According to MACE-MPA-0+D3(BJ) (machine-learned potential), a sheet of GaBi2SbTe6 (remark: doubtful: the cell and its end members may not have kept one structure) has an E_mix (reference: Bi₃SbTe₆ and Ga₃SbTe₆ sheets of the same type) of 18.98 meV per atom.
At the PBEsol level, a neutral Zr-on-Hf antisite (site 1 of 2) in Hf3ZrO8 [Pmm2] (48-atom cell, from the pure elements) (remark: doubtful) shows a defect formation energy of 0.1 eV.
At the PBEsol level, the neutral V_Sc defect in orthorhombic Sc₂YGaN₄ [Pmmm] (32-atom supercell, referenced to the pure elements) shows a defect formation energy of 9.1 eV.
According to WC, the Bi_Te defect (site 3 of 3) in trigonal MoTaSTe₃ [P3m1] (16.7% Bi substitution) (remark: doubtful) has a density of states within about 0.4 eV of the Fermi energy of 0.615 states/eV per atom.
At the HSE06 level, chalcopyrite copper gallium selenide shows a calculated band gap Eg of 1.5 eV. Experimentally, it has a band gap of 1.71 eV (chalcopyrite).
According to PBEsol, a neutral O vacancy (next to 2 Ti) in Sr2NbTiO6 [P4/mmm] (30-atom cell) has a density of states within about 0.4 eV of the Fermi energy of 0.315 states/eV per atom.
According to PBEsol, a (100)-oriented surface of orthorhombic GaAl₂N₃ [Cmc2₁] (film 4.7 angstroms in thickness) has a surface energy σ of 2.5 J m⁻².
At the PBEsol level, orthorhombic InGaAl₄P₆ [C222] shows a lattice parameter a of 5.538 Å, a b of 16.54 Å and a lattice parameter c of 5.538 Å.